rutile GeO2, Al interstitial defect (Al_i), 1E20 defects/cc, defect charge +3, free-carrier scattering off; r2SCAN + T-matrix and Boltzmann transport (remark: this method missed its lab check on dopants that give free carriers; the defect's scattering is probably a little low); average inverse phonon lifetime due to defects at 1.5 THz: 4.7 ns⁻¹; average inverse phonon lifetime due to defects at 2 THz: 17 ns⁻¹; average inverse phonon lifetime due to defects at 3 THz: 110 ns⁻¹; average inverse phonon lifetime due to defects at 4 THz: 290 ns⁻¹; average inverse phonon lifetime due to defects at 6 THz: 160 ns⁻¹; average inverse phonon lifetime due to defects at 8 THz: 160 ns⁻¹
rhombohedral ZnInGaO4 [R3m, No. 160], substitutional F on the O site (F_O), ordered cell, site: O (nearest neighbors 1 Ga, 3 Zn), charge state: +1, defect conc.: 1e20 cm^-3, carrier scattering excluded; HSE06 (partly with r2SCAN force constants) + T-matrix and Boltzmann transport (remark: the same calculation in r2SCAN missed its lab check on dopants that give free carriers; the defect's scattering is probably a little low; the real, disordered material conducts heat much less well); average inverse phonon lifetime due to defects at 0.5 THz: 0.011 ns⁻¹; average inverse phonon lifetime due to defects at 1 THz: 0.28 ns⁻¹
β-Ga2O3 [C2/m], K on Ga's site, octahedral Ga site, charge -2, no free-carrier scattering, 1e20 defects/cm³; PBEsol (partly with r2SCAN force constants) + T-matrix and Boltzmann transport (remark: the same calculation in r2SCAN missed its lab check on dopants that give free carriers; the defect's scattering is probably a little low); average inverse phonon lifetime due to defects at 1.5 THz: 5.9 ns⁻¹; average inverse phonon lifetime due to defects at 2 THz: 33 ns⁻¹; average inverse phonon lifetime due to defects at 3 THz: 110 ns⁻¹; average inverse phonon lifetime due to defects at 4 THz: 100 ns⁻¹; average inverse phonon lifetime due to defects at 6 THz: 88 ns⁻¹
AlN, Co interstitial defect (Co_i), defect charge +1, spin moment 2 μ_B, concentration 1·10²⁰ cm⁻³, neglecting scattering by free electrons and holes; HSE06 (partly with r2SCAN force constants) + T-matrix and Boltzmann transport (remark: the same calculation in r2SCAN missed its lab check on dopants that give free carriers; the defect's scattering is probably a little low; leaves out scattering by the defect's spin or reorientation); average inverse phonon lifetime due to defects at 2 THz: 0.76 ns⁻¹; average inverse phonon lifetime due to defects at 3 THz: 5.4 ns⁻¹; average inverse phonon lifetime due to defects at 4 THz: 40 ns⁻¹; average inverse phonon lifetime due to defects at 6 THz: 130 ns⁻¹; average inverse phonon lifetime due to defects at 8 THz: 110 ns⁻¹; average inverse phonon lifetime due to defects at 12 THz: 120 ns⁻¹